Calculated properties

Within r2SCAN+rVV10, a t-HfO2 (110) slab in vacuum (P42/nmc, 6 cation layers) (NH3 adsorbed on both surfaces at 2 per 26 Å² each, indexed to lattice parameters 3.6, 3.6 and 5.2 Å) (remark: not checked against measurements; it may have no barrier to the lower form; sensitive to the arrangement of H; only metastable; the k-mesh can miss a band edge) is found to have an average bulk-based EA of the two surfaces of 0.36 eV.